(111) surface of silicon with one H atop every top-layer Si atom, etch step (*Si)GeH3 + HCl(g) → *SiH + GeH3Cl(g) (HCl breaking the last Ge-Si back bond), 1.15 nm^2 surface supercell
functional: ωB97M-V//r2SCAN+rVV10
remark: r2SCAN+rVV10 missed its lab check on barriers
activation barrier (from the adsorbed state): 1.76 eV
transition-state energy (relative to the separated reactants): 1.61 eV
reverse barrier (from the adsorbed products): 1.99 eV
overall barrier (largest rise from any state to a later one, desorption included): 1.76 eV